Computed values

Crystal & System & Functional & Remark & Distance between the attacked Si and the N of the molecule [Å] \\
\hline
porous organosilicate glass (SiCOH) with two methyl groups to three Si (modelled as Si27C18O45H54) & reaction Si-CH3 + NH3 → Si-NH2 + CH4 of one molecule with one Si-CH3 bond, at one 1.84 Å bond picked for a low transition state and for a low product, with the attacked Si bonded to 3 O and 1 C, and the leaving C to 3 H and 1 Si at angles of 111°, 111° and 111° to the bond, in the product & r2SCAN+rVV10 & the glass is a bond-switching model & 1.70 \\
hydrogenated amorphous silicon carbonitride (SiCN:H) with 39% H (modelled as Si36N22C28H54) & reaction Si-CH3 + NH3 → Si-NH2 + CH4 of one molecule with one Si-CH3 bond, at one 1.87 Å bond picked as typical, with the attacked Si bonded to 1 N and 3 C, and the leaving C to 3 H and 1 Si at angles of 105°, 113° and 116° to the bond, in the product & r2SCAN+rVV10 & the glass is a bond-switching model & 1.73 \\
organosilicate glass (SiCOH) with CH3/Si = 1/3 (Si30C10O55H30 model) & reaction Si-CH3 + NH3 → Si-NH2 + CH4 of one molecule with one Si-CH3 bond, product geometry after breaking one typical 1.83 Å bond that joined the target Si (neighbors: 3 O, 1 C) to the leaving C (neighbors: 3 H, 1 Si, angles to this bond 109°, 111° and 112°) & r2SCAN+rVV10 & the glass is a bond-switching model & 1.69 \\
fluorosilicate glass (SiOF) with 7% F (modelled as Si36F8O68) & reaction Si-F + NH3 → Si-NH2 + HF of one molecule with one Si-F bond, at one 1.58 Å bond picked as typical, with the attacked Si bonded to F at 1.58, O at 1.60, O at 1.61 and O at 1.61 Å, and the leaving F to 1 Si, in the product & r2SCAN+rVV10 & the glass is a bond-switching model & 1.68 \\
hydrogenated amorphous silicon carbonitride (a-SiCN:H, 21 at.% H, Si46N32C26H28 cell) & reaction Si-H + NH3 → Si-NH2 + H2 of one molecule with one Si-H bond, at one 1.49 Å bond picked for a low transition state, with the attacked Si bonded to 1 H and 3 N, and the leaving H to 1 Si, in the product & r2SCAN+rVV10 & the glass is a bond-switching model & 1.71 \\